1. bare (110)-oriented tungsten surface, surface W atom (bonded to 10 W, and to O of the adsorbate; 0.3 Å above the adsorbate-free surface's top heavy atom) beside reacted Si(OEt)4 (split into C6H15O3Si (on W) and C2H5O (on W)), 0.88 nm⁻² coverage: PBEsol ΔSCF on r2SCAN+rVV10 geometries (remark: its lab check passed, but had no case like this; other products may be lower) BE(W 4f7/2) relative to the Fermi edge with single-line experimental calibration 31.83 eV, ΔBE(W 4f7/2) vs. the substrate peak 0.44 eV